Simulation summary

rSCAN run on bcc Fe [Im-3m], Ni substituting for Fe, 12.5% Ni finished: density of states within about 0.4 eV of the Fermi level = 0.594 states/eV per atom, spin polarisation near the Fermi level = -53.28 %, net spin moment of the cell = 19.52 μB, largest spin moment on one atom = 2.801 μB
LDA run on C2N2Nb3Ta [Pmm2], oxygen-for-nitrogen substitution (O(N)) (next to 6 Nb), dopant: O, 25% finished: density of states within about 0.4 eV of the Fermi level = 0.467 states/eV per atom
PBEsol run on IrO8Ru3 [P2/m] finished: density of states within about 0.4 eV of the Fermi level = 0.591 states/eV per atom
r2SCAN run on CGe3 [P63mc], neutral germanium vacancy defect (Vac(Ge)) (next to 1 C), calculated in a cell of 32 atoms (remark: doubtful) finished: density of states within about 0.4 eV of the Fermi level = 0.180 states/eV per atom